{"formula": "NaSc6RhI12", "sg": "R-3", "xc": "r2SCAN+rVV10", "bulk elastic modulus [GPa]": 22}
{"formula": "V4AlSi2As5", "sg": "Cmm2", "xc": "r²SCAN", "bulk elastic modulus [GPa]": 144}